When LaLuAl₂O₆ in R32 ((0001)-plane biaxial strain: +2.4%, cell clamped out of plane) is calculated with PBE, the hole effective mass (harmonic mean over directions) is 0.929 m_0, the strain energy is 17.21 meV/atom and the direction-averaged in-plane stress σip (positive for tension) is 10.60 GPa.
When Sr₃Ti₂SnO₉ in P4/mmm (ε_[100] = +2.4%, uniaxial) is calculated with PBEsol (remark: doubtful), the hole effective mass (harmonic mean over directions) is 1.181 m_0.
When W₂S₃Se in P3m1 is calculated with PBE, the hole effective mass (harmonic mean over directions) is 0.667 m_0.
We ran PBE on Cs2Ge2Cl3Br3 in P4mm and found that its hole effective mass (harmonic mean over directions) is 0.066 m_0.
We ran vdW-DF2 on NaAgBr₂ in P3m1 and found that its hole effective mass (harmonic mean over directions) is 1.281 m_0.
When WMo3S8 in P-6m2 (+0.75% uniaxial strain along [11-20]) is calculated with GFN1-xTB (tight binding) (remark: doubtful: it relaxed to a cell whose proportions differ from the given one's by over 8%), the hole effective mass (harmonic mean over directions) is 0.853 m_0, the strain energy is 0.452 meV/atom and the uniaxial stress σ (positive in tension) is 1.098 GPa.
When Sn₃S₅Se in P3m1 ((0001) biaxial strain, ε = -0.75%) is calculated with PBEsol, the hole effective mass (harmonic mean over directions) is 0.501 m_0.
We ran r²SCAN on Zn₃S₂Se in I4̄m2 and found that its hole effective mass (harmonic mean over directions) is 0.380 m_0.